r²SCAN gives tetragonal Be7C2N2 (I4/mmm) a density of 2.26 g/cm³ and a cohesive energy of 5.32 eV/atom. r²SCAN+rVV10 predicts that rhombohedral As4Cl2O12Sr3 (R-3) has a density of 4.45 g/cm³ and a cohesive energy of 4.73 eV/atom. the learned potential PET-MAD, at its own relaxed structure and not DFT's gives InO (I4/mmm) a volume in a learned potential, at its own relaxed structure of 14.38 Å³ per atom, a formation energy in a learned potential, at its own relaxed structures of -1.436 eV per atom and an energy above rivals in a learned potential, at its own relaxed structures of 109 meV per atom. RPBE against the same mixture relaxed again predicts that rhombohedral Be11Ce2Fe6 (R-3m) (compare: mixture) has an energy in RPBE above the mixture of its competing phases of 141 meV per atom. r²SCAN+rVV10 gives tetragonal BaCaCl4F16 (I-4) a theoretical least direct gap of 3.77 eV. r²SCAN predicts that monoclinic Ge2Ru3 (P21/m) has a formation energy of -0.13 eV per atom. r²SCAN predicts that Ca3IrO6 (R-3) has a net moment per magnetic atom with spins free to turn of 0.00 μB. r²SCAN+U gives calcite-type CCoO3 a mean voltage with Li down to 1.5 V of 2.49 V, a capacity for Li down to 1.5 V of 451 mAh/g, a change of volume with Li down to 1.5 V of 47 % and a share of the capacity that fully reducing Co could supply of 100 %. r²SCAN gives tetragonal Si4W3 (I4/mmm) a density of 11.46 g/cm³, an energy above competing phases of -3 meV/atom, a cohesive energy of 6.35 eV/atom and a states at Fermi level of 0.15 per eV per atom. r²SCAN+rVV10 predicts that monoclinic Mo2O7W (P21) (remark: the magnetic order is undecided) has a largest atomic moment of 0.12 μB, a magnetisation of 0.00 T, a size of the spin polarisation at Fermi level of 2 % and a lead of parallel spins over the best other order of 0.0 meV per magnetic atom. r²SCAN gives orthorhombic B2Cr5 (Cmmm) a volume of 10.2 Å³ per atom. r²SCAN gives tetragonal Ca3O5Ru (P4/mbm) (remark: the magnetic order is undecided) a net magnetic moment of 0.22 μB per atom. HSE06 fit to orders, Monte Carlo gives Li2NiFe2O5 (P-1) (transition: Curie) a Curie temperature by the fit to orders in HSE06 of 176 K. r²SCAN+rVV10 gives trigonal N4P2SSi (P3) a volume of 13.3 Å³ per atom. AFQMC on cohesion (with the RPA's size correction) predicts that hexagonal Be3N4W (P63mc) has a cohesive energy by AFQMC of 5.79 eV per atom and a share of the cohesive energy that comes from correlation of 42 %. r²SCAN+rVV10 gives tetragonal Hg2I2Te (I-42d) a density of 6.66 g/cm³, an energy above competing phases of 125 meV/atom and a cohesive energy of 1.56 eV/atom.